Computed values

compound & space group & case & method & remark & result & experiment \\
\hline
AgScS2 & R3m & - & r2SCAN & without LO-TO splitting & highest Γ-point phonon frequency 367 1/cm & - \\
Pb(NO$_3$)F & Amm2, no. 38 & - & r2SCAN+rVV10 & - & calculated band-gap energy 3.3 eV & - \\
Li$_4$PCl & I4$_1$/amd, no. 141 & - & r2SCAN & - & mean atomic volume 17 Å^3/atom & - \\
Mn2O3 & R-3 & double counting: following, kelvin: 600 & PBEsol+DMFT at 600 K, paramagnetic & - & paramagnetic DMFT band gap 2.7 eV; largest long-time local moment (z component, paramagnetic DMFT) 4.8 Bohr magnetons; highest DMFT-calculated instantaneous local moment along the quantization axis 4.81 Bohr magnetons & Mn2O3 (ζ, perovskite, P-1): band gap = 0.45 eV (direct) \\
Ca(OH)F & Pnma, no. 62 & - & the Bethe-Salpeter equation (on r2SCAN's bands, from G0W0's gap) & - & calculated first bright exciton energy (based on the G0W0 gap) 7.20 eV & - \\
Ca$_2$SbH & Cmcm, no. 63 & - & HSE06 & - & calculated band-gap energy 1.5 eV & - \\
NaYGeSe$_4$ & P2$_1$, no. 4 & - & r2SCAN & - & mean atomic volume 28 Å^3/atom & - \\
MoSeS & R3m & - & r2SCAN+rVV10 & - & crystal density 5.90 g/cm³; signed distance to the hull of all other phases (positive above) 4 meV/atom; cohesive energy of the solid 4.80 eV per atom & - \\
Tl5S2I & P4/mbm & - & r2SCAN+rVV10 & - & crystal density 7.89 g/cm³; signed distance to the hull of all other phases (positive above) 37 meV/atom; cohesive energy of the solid 2.88 eV per atom & - \\
Be(OH)F & Pna21 & gap: G0W0 & the Bethe-Salpeter equation (on r2SCAN's bands) & - & BSE binding energy of the lowest singlet exciton 1.611 eV; energy offset ΔE of the lowest optically bright exciton from the lowest singlet state 10 meV; energy of the first non-dark singlet exciton relative to the lowest singlet 10 meV; total oscillator strength per unit volume of the lowest-energy bright exciton 2.21 per nm³; oscillator strength of the first bright exciton along its strongest polarization direction 6.6 per nm³; exciton singlet–triplet splitting 373.5 meV & - \\
PdAl$_2$ & Fm$\bar{3}$m, no. 225 & - & r2SCAN & - & principal plasma energy ratio ħω_p,mid/ħω_p,max 1 & - \\
Lu$_2$TlC & P6$_3$/mmc, no. 194 & - & r2SCAN & - & mean atomic volume 21 Å^3/atom & - \\
YIrC & P4$_2$/mmc, no. 131 & - & r2SCAN & - & E$_f$ -0.6 eV per atom & - \\
Cd(OH)Cl & P3m1, no. 156 & - & r2SCAN+D4 & - & net spin moment 0.0 Bohr magnetons per atom & - \\
La$_2$Ni$_2$I & P$\bar{6}$m2, no. 187 & - & PBEsol & - & mean atomic volume 25 Å^3/atom & - \\
Rb3TaSe4 & Pnma & - & HSE06 & - & calculated band-gap energy 3.2 eV & - \\